Simulation summary

r2SCAN run on InGaZnO4 with an amorphous structure, Ga atom (bonded to 4 O and 1 H; to 4 O without the defect; 1.77 Å from the defect) at an O vacancy holding two H (charge +2; as one H on metal and a hydroxyl; the missing O was bonded to 2 Ga and 1 Zn; nearest metals Ga at 2.0 Å, Zn at 2.1 Å, Ga at 2.5 Å, Ga at 3.1 Å and In at 3.4 Å) (remark: such values missed their lab check; a learned potential made the glass) finished: ⁷¹Ga quadrupolar coupling constant C_Q = -15.5 MHz, quadrupolar asymmetry parameter ηQ = 0.82
LAK on r2SCAN geometries run on amorphous In-Ga-Zn oxide (In:Ga:Zn = 3:1:2), Ga atom (bonded to 4 O; 3.50 Å from the defect) at an O vacancy holding one H (charge -1; as H on metal; the missing O was bonded to 4 In; nearest metals In at 1.9 Å, In at 2.0 Å, In at 2.3 Å, In at 2.3 Å and Ga at 3.5 Å) (remark: such values missed their lab check; a learned potential made the glass; metals trap two of the electrons, and in HSE06 such forms are almost never as stable as charge +1) finished: ⁷¹Ga quadrupolar coupling constant C_Q = 11.9 MHz